DFT-PBEsol gives GaCoHf<sub>4</sub> (P4/mcc, no. 124) a shear modulus of 27 GPa and a Young's modulus of 76 GPa.
DFT (r2SCAN) predicts that ZrTiN (Pmmn) has a shear modulus of 93.2 GPa and a Young's modulus of 235 GPa.
DFT (r2SCAN) gives ZrTiCo (Pnma) a shear modulus of 39 GPa and a Young's modulus of 107 GPa.
DFT (r2SCAN) gives Al<sub>7</sub>YN<sub>8</sub> (Cm, no. 8) a shear modulus of 93 GPa and a Young's modulus of 240 GPa.
DFT (r2SCAN) predicts that Sr<sub>3</sub>P<sub>14</sub> (P2<sub>1</sub>/c, no. 14) has a shear modulus of 15 GPa and a Young's modulus of 37 GPa.
r2SCAN+U predicts that Ni<sub>6</sub>P<sub>7</sub>O<sub>24</sub> (P2<sub>1</sub>/m, no. 11) has a shear modulus of 54 GPa and a Young's modulus of 138 GPa.
DFT (r2SCAN) predicts that Sr<sub>3</sub>As<sub>4</sub>O<sub>12</sub> (Im-3m, no. 229) has a shear modulus of 109 GPa and a Young's modulus of 270 GPa.
DFT (r2SCAN) gives AuSb (Fm-3m, no. 225) a shear modulus of 24 GPa and a Young's modulus of 66 GPa.